## fluorinated monoclinic HfO2(-111), with 18.3 F per nm², surface F atom (bonded to Hf; 0.5 Å below the adsorbate-free surface's top heavy atom) beside intact adsorbed H2S, coverage 0.76 per nm²
HSE06 ΔSCF on r2SCAN+rVV10 geometries results
remark: its lab check passed, but had no case like this; the surface is metastable, as it has a lower form; a bond of the surface opens
F 1s core ionization energy (relative to the vacuum level of the surface with no adsorbate, calibrated using one experimental peak): 691.15 eV